Task: estimate the r2SCAN meta-GGA result for CaIrAl (space group Pnma).
Answer: formation energy from the elements -0.73 eV/atom

Q: What does r2SCAN meta-GGA give for RhPt4Cu5 (space group P-1)?
A: The formation energy from the elements is -0.12 eV/atom.

Q: What does r2SCAN meta-GGA give for AcAmZr2O7 (space group Imma)?
A: The formation energy from the elements is -3.65 eV/atom.

Task: estimate the r2SCAN+rVV10 result for CaC12 (space group P6/mmm).
Answer: formation energy from the elements -0.03 eV/atom

Q: What does r2SCAN meta-GGA give for CaYPtZn (space group Amm2)?
A: The formation energy from the elements is -0.78 eV/atom.

Q: What does r2SCAN+U give for A-site-ordered perovskite BiCu3Mn4O12?
A: The formation energy from the elements is -1.51 eV/atom.

Q: What does r2SCAN+U give for CuMgAs2O7 (space group P21/c)?
A: The formation energy from the elements is -1.69 eV/atom.

Q: What does r2SCAN meta-GGA give for Y2Pd3Au4 (space group C2/m)?
A: The formation energy from the elements is -0.73 eV/atom.

Q: What does r2SCAN meta-GGA give for NiCo16FeS16 (space group P4/mmm)?
A: The formation energy from the elements is -0.42 eV/atom.

Task: estimate the r2SCAN meta-GGA result for Ce2HfGeN5 (space group Cmc21).
Answer: formation energy from the elements -1.35 eV/atom

Q: What does r2SCAN+rVV10 give for CsBi3Se5 (space group Pnma)?
A: The formation energy from the elements is -0.68 eV/atom.

Task: estimate the r2SCAN+U+rVV10 result for CsScCrCl6 (space group C2).
Answer: formation energy from the elements -2.05 eV/atom

Task: estimate the r2SCAN meta-GGA result for B2 NdCd.
Answer: formation energy from the elements -0.38 eV/atom

Q: What does r2SCAN meta-GGA give for Sc4Pd5Zn (space group P4/mmm)?
A: The formation energy from the elements is -0.85 eV/atom.

Task: estimate the r2SCAN meta-GGA result for BaNiGe (space group Pnma).
Answer: formation energy from the elements -0.55 eV/atom

Task: estimate the r2SCAN meta-GGA result for Hf2VFe3 (space group R-3m).
Answer: formation energy from the elements -0.20 eV/atom